When an antiparallel bilayer of CdI2-type ZnCl2 in AbC CbA stacking (sites labeled bottom to top, uppercase for anions and lowercase for cations) is calculated with r²SCAN+rVV10 (remark: not checked against measurements), the energy relative to AbC AcB stacking is 47.87 meV per unit cell and the interlayer spacing between the facing atomic planes is 3.650 Å.
We ran LDA on a bilayer of PtSSe (S-Pt-Se from the bottom) on PtS2 in AbC BaC stacking (sites lettered from the bottom, anions in capitals, strained to a common lattice) (remark: not checked against measurements) and found that its energy relative to AbC AcB stacking is 3.29 meV per unit cell, its interlayer spacing between the facing atomic planes is 2.591 Å, its electrostatic potential step (vacuum above minus below) is 518.8 mV, its interlayer shear mode of rigid layers is 21.8 cm-1 and its interlayer breathing mode of rigid layers is 33.9 cm-1.
When an antiparallel bilayer of MgCl2 on HfS2 in AbC CbA stacking (sites lettered from the bottom, anions in capitals, strained to a common lattice) is calculated with rev-vdW-DF2 (remark: not checked against measurements), the energy relative to AbC AcB stacking is 54.13 meV per unit cell, the interlayer spacing between the facing atomic planes is 3.589 Å and the electrostatic potential step (vacuum above minus below) is 102.0 mV.